Computed values

the reaction CNH2* → NH2* + C* on Mo/Si-terminated tetragonal MoSi2(110) by r2SCAN+rVV10//rev-vdW-DF2 (remark: the same calculation in rev-vdW-DF2 missed its lab check) => activation barrier relative to the adsorbed reactant 1.40 eV
hydrolysis of Si-O in the Si(OH)₂-O linkage of the Si(OH)₂O(SiH₂O)₂ ring (cluster model of strained SiO₂) by water with NH₃ assisting, in aqueous solution, 3 additional explicit water molecules, 1 M etchant, associative pathway, not the lowest path found by ωB97M-V/C-PCM//B3LYP-D4 (remark: this method missed its lab check) => effective activation Gibbs energy at 25 °C (maximum rise above the lowest preceding minimum, reactants included) 54.8 kJ/mol
monoclinic zirconium(IV) oxide, substitutional tellurium impurity at the oxygen site, charge +1, spin 1/2, on the O site with 3 Zr at a mean 2.09 Å, about C1 symmetry, nucleus: O with 3 Zr at 2.05 to 2.18 Å, 3.24 Å from the atom with the most spin by HSE (remark: this charge is never the stable one) => p-orbital spin population in the atom's PAW sphere 0.012 electrons
anatase TiO₂:Nd (2 Nd replacing Ti, 1 O vacancy, 16-formula-unit cell), lowest-energy config. found, stress = 0, SG P1, ideal anatase axes, a ≤ b, single domain, const. strain, T = 0 K by GGA-PBEsol (remark: the same calculation in r2SCAN+rVV10 missed its lab check; the anatase cell is partly reconstructed; functionals give different space groups; seems to include a switch that may be irreversible; the cell is polar, so this may be a frozen ferroelectric's response) => secant permittivity along a between ±1 MV/cm 88.6, induced dipole moment per unit volume along a at 1 MV/cm (stiffer bias polarity) 5.83 μC/cm², stored energy density ∫E dP from 0 to 1 MV/cm along a, in the stiffer sense 2.89 J/cm³, polarization change ΔP along a under 1 MV/cm applied in the dielectrically softer sense 9.69 μC/cm², stored energy density ∫E dP from 0 to 1 MV/cm along a, in the softer sense 3.23 J/cm³
amorphous Si4O5N2, reaction Si-N + H2 → Si-H + H-N of one molecule with one Si-N bond, at one 1.71 Å bond picked as typical, with the attacked Si bonded to 1 O and 3 N, and the leaving N to 3 Si at angles of 113° and 119° to the bond, with the molecule beside it, before it reacts by r2SCAN+rVV10 (remark: a learned potential made the glass) => attacked-Si Bader charge 3.13 e, net Bader charge on the departing N -2.32 e, QTAIM charge of the molecule's attacking H atom 0.01 e, net Bader charge on the transferring H -0.01 e
Si₃N₄(0001) (β phase, bare surface), etch step CF4(g) → CF2 (on 1 N) + 2 F (each on 1 Si), with the surface's Si-N formed (CF4 breaking its C-F bond), 1.50 nm² slab cell by r2SCAN+rVV10 (remark: not checked against measurements; the surface is metastable, as it has a lower form) => E_ads before reaction (negative = bound) -0.42 eV, E(product) − E(separated reactants) -5.00 eV
gas-phase dissociation MoF5(hmds)⁻ → MoF5 + hmds⁻, hmds: bis(trimethylsilyl)amido by ωB97M-V//ωB97X-D3(BJ) (remark: not checked against measurements) => reaction energy for dissociation at 0 K 3.43 eV
4H-carborundum [P6₃mc, No. 186], pair made of a substitutional fluorine impurity at the carbon site and a carbon-on-silicon antisite, 4H polytype, charge 0, spin 1/2, on the hexagonal site of Si and the quasi-cubic site of C, about Cs symmetry, nucleus: C with 3 C at 1.57 Å, part of the defect and with the most spin by HSE => smallest-magnitude principal value of the ¹³C hyperfine tensor 45.3 MHz, intermediate-magnitude principal value of the ¹³C hyperfine tensor 45.4 MHz, A(¹³C) principal value (largest in magnitude) 237 MHz, core-polarization correction to the ¹³C Fermi-contact hyperfine coupling -77.3 MHz
gas-phase ligand exchange Ta((CH3)3CN)(N(CH3)2)3 + SiH(CH3)3 → TaH((CH3)3CN)(N(CH3)2)2 + Si(CH3)3(N(CH3)2) by ωB97M-V//ωB97X-D3(BJ) (remark: not checked against measurements) => enthalpy barrier at 298 K with respect to the free reactants on the singlet potential energy surface 43.0 kJ/mol
non-crystalline Ga₂O₃, O atom (bonded to 2 Ga; 3.05 Å from the defect) at an O vacancy holding one H (charge -1; as H on metal; the missing O was bonded to 3 Ga; nearest metals Ga at 1.6 Å, Ga at 1.9 Å, Ga at 2.1 Å, Ga at 3.2 Å and Ga at 3.4 Å) by r²SCAN (remark: not checked against measurements; a learned potential made the glass; metals trap two of the electrons; without the cell's charged background, about 0.2 eV higher per unit of positive charge; with the core hole its sign may differ) => initial-state contribution to the O 1s binding energy shift from the average over O atoms in the defect-free film -0.84 eV, O 1s BE shift (initial state only, same atom, defective minus pristine) -0.38 eV
H_i near the Al₂O₃/InP(001) interface with In termination, 0.7 Å into the amorphous Al2O3 from interface 2, the lower cation-terminated (001) face of InP against Al2O3, bonded to 1 O at charge +1, bonded to 1 In at charge -1 by HSE (remark: one site in one model; its depth differs with its charge) => net spin moment, q = +1 0.00 Bohr magnetons, nearest-neighbor distance of the H atom, to O, charge state +1 0.970 angstrom, partial charge of the hydrogen atom from intrinsic atomic orbitals, charge state +1 0.40 e
polar orthorhombic (Pca21) HfO₂ with Sc on 9.38% of the cation sites and V on 9.38% of the cation sites, cell and ions relaxed to zero stress, single Hf₂₆Sc₃V₃O₆₄ SQS cell, single-domain state, 1 along the long axis, 3 along P measured from the fluorite phase by r2SCAN+rVV10 => clamped-ion component C33 of the elastic tensor 450 GPa
Si(100)-(2×1) with the dangling bond of every dimer atom saturated by one F, F atom (bonded to Si of the surface) of reacted hexafluorobutadiene (split into C4F5 (on Si) and F (on Si)), θ = 0.85 nm⁻² by PBEsol ΔSCF on r2SCAN+rVV10 geometries (remark: not checked against measurements; other products may be lower) => F 1s core-electron binding-energy shift relative to molecular C₄F₆ in the gas phase, F bound to C at 1.35 Å -1.51 eV
OsAl [Pm3̄m, No. 221], vacancy-assisted cadmium migration, on the Al sublattice, in a pair with one Al vacancy by r²SCAN (remark: not checked against measurements; in the lowest pair an atom of Os has filled the Al vacancy and left its own site empty) => Eb(solute–vacancy), with Eb > 0 for attraction 0.78 eV
adsorbed SiCl₄ on NiSi(111) (mixed Ni/Si termination, CO precoverage 6.9 nm⁻²), slab cell with a surface area of 1.16 nm² by optB88-vdW//rev-vdW-DF2 (remark: the same calculation in rev-vdW-DF2 missed its lab check on clean surfaces; the surface itself rearranges) => E_ads (negative if bound) -0.69 eV, shift in adsorption energy vs. the clean surface (positive if weaker) -0.17 eV
bare monoclinic HfO2(-111), O atom (bonded to C and Si) of intact adsorbed Si(OEt)4, coverage 0.76 per nm² by r2SCAN ΔSCF on r2SCAN+rVV10 geometries (remark: not checked against measurements) => O 1s core-electron binding energy shift (ΔCEBE) relative to O bonded to C and Si in the free TEOS molecule -0.21 eV, initial-state part of the O 1s shift (relative to O bonded to C and Si in gaseous Si(OEt)4) 0.82 eV, final-state (screening) part of the O 1s shift (relative to O bonded to C and Si in gaseous Si(OEt)4) -1.03 eV
a free-standing (001) film of 6 cation layers cut from monoclinic (P21/c) ZrO2, 2×1 cell, bare, doped with 1 Be for Zr and 1 O vacancy per 54 Å² cell, dopants in the second cation layer by r2SCAN+rVV10 (remark: not checked against measurements) => ΔE_sol per Be, B4 BeO → m-ZrO₂ 1.832 eV per Be, Δ(E_vac,near − E_vac,far) on doping (faces near to and far from the dopants) -0.04 eV
zinc-blende Si₀.₅Ge₀.₅ [F4̄3m, No. 216], substitutional mercury impurity at the silicon site, an ordered alloy, charge +1, spin 3/2, about Td symmetry, nucleus: Si with 4 Ge at 2.40 Å, 6.8 Å from the atom with the most spin, mean of 12 alike, the lower in isotropic coupling's size of 2 such by PBEsol on HSE06 geometries (remark: the ground state is unsure; probably depends on the cell's size; sensitive to the k-mesh; the isotropic part lacks core polarization) => isotropic part of the ²⁹Si hyperfine tensor 0.17 MHz, A_dip(²⁹Si) (A∥ = A_iso + 2A_dip) -0.17 MHz
clean (0001) surface of ruthenium, band of the symmetric N-C stretch of CH3 bonded to N (5 modes per cell) at the reacting site after the step Ta(NMe2)5 → Ta(NMe2)4* + NMe2*, 1.0 nm² per periodic cell by rev-vdW-DF2 (remark: not checked against measurements; the product may have lower forms) => IR intensity per cell with the field normal to the surface 62 km/mol
aqueous reaction of water with the In₂O₃ model cluster In(OH)₂(H₂O)-OIn(OH)₂(H₂O) that breaks the In–O bond, hydrolytic cleavage in neat water with 3 additional explicit waters by PBE0-D3(BJ)/SMD//B3LYP-D4 (remark: this method missed its lab check; the metal has fewer neighbors than in many solids, so may react far more easily than its film; the metal may hold too few waters; ωB97M-V's barriers on metals are below measured ones; forms with a further bridge, which can be much lower, were left out) => effective activation Gibbs energy at 25 °C (maximum rise above the lowest preceding minimum, reactants included) 25.1 kJ/mol, log₁₀(k_TST/s⁻¹) per bond (pure H₂O, 25 °C) 8.4
W(110)-(2×1)-O with O in threefold hollows at half-monolayer coverage, band of the symmetric Si-C stretch of CH3 bonded to Si (one mode per cell) at the reacting site after the step SiMe3(NMe2) → SiMe3* + NMe2*, 1.1 nm² per periodic cell by r2SCAN+rVV10 (remark: the product may have lower forms) => bond length averaged over the stretching bonds 1.859 angstrom, Cartesian interatomic force constant along the bond 15.1 eV/Å²
Ir growth on Ir(100) by thermal ALD with alternating Ir(CH2CHCHCH2)Cp and N₂H₄ pulses, doses: 10 Pa for 2 s then 100 Pa for 10 s, with 5 s purges by a mean-field microkinetic model on optB88-vdW//rev-vdW-DF2 (worse than guessing on published processes) (remark: this model missed its lab check; the model has no sink for the precursor's carbon, so any that stays limits growth; no growth of Ir, with solid C favoured; that may be false, as this functional puts deposition too far uphill) => net areal density of Ir atoms added per cycle at 100 °C 0.00 atoms/nm², net areal density of Ir atoms added per cycle at 200 °C 0.00 atoms/nm², net areal density of Ir atoms added per cycle at 300 °C 0.089 atoms/nm²
clean GaAs(111)A-2×2, neutral N atom on As's site, 1.66 nm² cell by r2SCAN+rVV10 => mean length of the N atom's bonds to the host (in the second atomic layer (a fourfold site)) 2.05 Å, mean length of the N atom's bonds to the host (in the second atomic layer (a threefold site)) 1.89 Å, average N bond length to host neighbours, 4th atomic layer 2.05 angstrom, average N–host bond length for N in the sixth atomic layer 2.05 angstrom
bare TiN (100) substrate, surface Ti atom (bonded to H and 5 N; 0.1 Å below the adsorbate-free surface's top heavy atom) beside intact adsorbed AlHMe2, θ = 0.86 nm⁻² by r2SCAN on r2SCAN+rVV10 geometries => net Bader charge of the titanium atom in the ground state 1.80 e, Bader charge on core-ionised Ti, counting the hole's positive charge 1.43 e